| formula | space group | case | theory | remark | result |
|---|---|---|---|---|---|
| Nb4VC2N3 | P-6m2 | - | PBE | - | density of states within about 0.2 eV of the Fermi level 0.483 states/eV per atom |
| ZrTiSi2 | Pmmm | at 16 GPa | optB88-vdW | - | density of states within about 0.2 eV of the Fermi level 0.465 states/eV per atom; mean Fermi velocity 5.274 10⁵ m/s |
| HfZrN2 | C2/m | -3% uniaxial strain along [001] | BLYP | - | density of states within about 0.2 eV of the Fermi level 0.275 states/eV per atom |
| ReSTe | R3m | +2% biaxial strain in the (0001) plane, other dimensions held | PBE+D3(BJ) | - | density of states within about 0.2 eV of the Fermi level 0.789 states/eV per atom; mean Fermi velocity 2.990 10⁵ m/s; energy relative to the unstrained cell 7.582 meV/atom; mean in-plane stress, positive in tension 2.946 GPa |
| VMoS2Se2 | P-6m2 | +2.4% biaxial strain in the (0001) plane | PBE+D3(BJ) | - | density of states within about 0.2 eV of the Fermi level 0.197 states/eV per atom; spin polarisation near the Fermi level -27.25 %; largest spin moment on one atom 0.877 μB; energy relative to the unstrained cell 13.61 meV/atom; mean in-plane stress, positive in tension 4.953 GPa |
| Bi2Pd | I4/mmm | +2.4% biaxial strain in the (001) plane | PBEsol | - | density of states within about 0.2 eV of the Fermi level 0.392 states/eV per atom; mean Fermi velocity 8.677 10⁵ m/s |
| YFe2Si2 | I4/mmm | +2% biaxial strain in the (001) plane, other dimensions held | PBEsol | - | density of states within about 0.2 eV of the Fermi level 0.880 states/eV per atom; mean in-plane stress, positive in tension 6.555 GPa |
| PbHgSe2 | R-3m | at 1.5 GPa | PBE | doubtful | density of states within about 0.2 eV of the Fermi level 0.171 states/eV per atom |